hexagonal LiBa2Sr2BiTe3 (space group No. 194) by HSE06 -> calculated lowest direct bandgap 2.05 eV, calculated energy gap including spin-orbit interaction 0.76 eV
orthorhombic Cd2ScIn5O10F2 (space group No. 24) by HSE06 -> calculated lowest direct bandgap 2.56 eV, calculated energy gap including spin-orbit interaction 2.56 eV
ZnAl2O4 spinel by HSE06 -> calculated lowest direct bandgap 6.05 eV
HfSi2P4 (space group R3m) by HSE06 -> calculated lowest direct bandgap 0.90 eV, calculated energy gap including spin-orbit interaction 0.55 eV
orthorhombic Gd3ZrO5N (space group No. 36) by HSE06 -> calculated lowest direct bandgap 4.57 eV, calculated energy gap including spin-orbit interaction 4.46 eV, volumetric mass density 7.32 g/cm³, formation energy with respect to competing phases 123 meV/atom
tetragonal MgVO2 (space group No. 141) by HSE06 -> calculated lowest direct bandgap 3.75 eV, volumetric mass density 4.62 g/cm³, formation energy with respect to competing phases 8 meV/atom
rhombohedral ordered In0.25Ga0.75Te (space group No. 160) by HSE06 -> calculated lowest direct bandgap 1.08 eV, calculated energy gap including spin-orbit interaction 0.88 eV
monoclinic ordered In0.5Al0.5S (space group No. 15) by HSE06 -> calculated lowest direct bandgap 2.35 eV, calculated energy gap including spin-orbit interaction 2.28 eV, volumetric mass density 3.29 g/cm³, formation energy with respect to competing phases 49 meV/atom
Ba2SnB6O12 (space group R-3) by HSE06 -> calculated lowest direct bandgap 4.63 eV, calculated energy gap including spin-orbit interaction 4.45 eV
orthorhombic AgZn2InS4 (space group No. 31) by HSE06 -> calculated lowest direct bandgap 2.27 eV, volumetric mass density 4.50 g/cm³, formation energy with respect to competing phases 13 meV/atom
rhombohedral GaSCl (space group No. 160) by HSE06 -> calculated lowest direct bandgap 3.92 eV
cubic Ru2HfSi (space group No. 225) by HSE06 -> calculated lowest direct bandgap 0.92 eV, calculated energy gap including spin-orbit interaction 0.81 eV
monoclinic LiBa4Ta3N8 (space group No. 14) by HSE06 -> calculated lowest direct bandgap 3.36 eV, calculated energy gap including spin-orbit interaction 3.29 eV
monoclinic B2SO6 (space group No. 14) by r2SCAN+rVV10 -> calculated lowest direct bandgap 7.14 eV
monoclinic Cs4Li4Cu2Ga2Se5S3 (space group No. 5) by HSEsol -> calculated lowest direct bandgap 2.76 eV, formation energy with respect to competing phases 11 meV/atom
rock-salt NaF (space group Fm-3m) by HSE06 -> calculated lowest direct bandgap 8.73 eV; vs measured: band gap = 11.5 eV
orthorhombic BiSeS (space group No. 36) by vdW-DF-cx -> calculated lowest direct bandgap 0.88 eV
monoclinic ordered Ba1.5Sr0.5C3 (space group No. 6) by HSE06 -> calculated lowest direct bandgap 1.71 eV, calculated energy gap including spin-orbit interaction 1.43 eV
monoclinic Cu2InGaTe2Se2 (space group No. 5) by HSE06 -> calculated lowest direct bandgap 0.98 eV
monoclinic K3Al11O18 (space group No. 5) by HSE06 -> calculated lowest direct bandgap 5.05 eV
GaO (space group Pnnm) by HSE06 -> calculated lowest direct bandgap 3.03 eV
trigonal MoBTe3 (space group No. 164) by HSE06 -> calculated lowest direct bandgap 1.42 eV, calculated energy gap including spin-orbit interaction 1.17 eV
α-CuNb2O6 by r2SCAN -> calculated lowest direct bandgap 1.26 eV
orthorhombic CsOH (space group No. 52) by HSE06 -> calculated lowest direct bandgap 4.08 eV, calculated energy gap including spin-orbit interaction 4.08 eV, volumetric mass density 3.82 g/cm³, formation energy with respect to competing phases 42 meV/atom
orthorhombic Si2H2S3 (space group No. 62) by HSE06+D3 -> calculated lowest direct bandgap 4.64 eV, volumetric mass density 1.95 g/cm³, formation energy with respect to competing phases 40 meV/atom
orthorhombic Li3BiZn2O6 (space group No. 70) by HSE06 -> calculated lowest direct bandgap 3.24 eV
NaTi2(PO4)3 (space group R-3c) by HSE06 -> calculated lowest direct bandgap 4.38 eV, volumetric mass density 2.94 g/cm³, formation energy with respect to competing phases -41 meV/atom
CaY2ScAl3HfO12 (space group Ibca) by HSE06 -> calculated lowest direct bandgap 6.19 eV
triclinic Ba23PbMo8O48 (space group No. 1) by r2SCANh -> calculated lowest direct bandgap 3.04 eV, calculated energy gap including spin-orbit interaction 2.98 eV, formation energy with respect to competing phases 23 meV/atom
triclinic CaGe2O5 by HSE06 -> calculated lowest direct bandgap 4.66 eV
Al2Rh4O9 (space group P-3c1) by HSE06 -> calculated lowest direct bandgap 3.16 eV, volumetric mass density 6.89 g/cm³, formation energy with respect to competing phases 68 meV/atom
RbAu (space group Pm-3m) by HSE06 -> calculated lowest direct bandgap 1.62 eV